DFT results

Task: estimate the r2SCAN result for a substitutional Ag impurity at the In site in GaInO4Zn (R3m) (ordered supercell, q = 0, 2 unpaired spins).
Answer: displacement of Ag from the lattice site 0.01 Å